{"formula": "SrTiO3–SrZrO3 perovskite superlattice with (110) orientation", "case": "alternating 2 and 2 cation planes, zero stress", "xc": "r2SCAN+rVV10", "remark": "not checked against measurements", "formation energy relative to 0.5 perovskite SrTiO3 + 0.5 perovskite SrZrO3 [meV per formula unit]": 88.8}